Computed values

Compound, Space group, System, Method, Result
rhombohedral Co2Ni2Cu, R-3m, "(10-11) face, 8.5 Å film", DFT-PBEsol, specific surface energy 2.68 J/m2
hexagonal LuTe, P63/mmc, "(11-20) face, 10.0 Å film", DFT-PBEsol, density of states within about 0.2 eV of the Fermi energy 0.639 states/eV per atom
Ga2PN, P3m1, -, DFT-PBE, volume per atom 16.1 Å3/atom
Si3N4, -, "thin film exposing the (0001) face, about 7 Å thick, with Sb for the outermost N", DFT (LDA), calculated minimum vertical band gap 1.478 eV
stishovite (SiO2), -, "N substitutional on O, under +1% of biaxial strain in the (001) plane, 6.25% N", DFT-PBEsol, total magnetization of the cell 1 μ_B; largest local spin magnetic moment μ_spin 0.528 μ_B
CoNiSi2, Pmc21, -, DFT-PBEsol, lattice constant a 3.107 angstrom; cell length b 5.750 angstrom; unit cell dimension c 5.190 angstrom; mass per unit volume 6.224 g/cm³; average nearest-neighbour interatomic distance 2.256 angstrom; minimum interatomic distance 2.240 angstrom
monoclinic Be3ZnSTeSe2, Cm, "(010) face, 15.2 Å film", HSE06@PBE, calculated electronic band gap 2.52 eV
hexagonal ThCoPb, P-62m, -, PET-OMat-S (machine-learned potential), E_form -0.26 eV per atom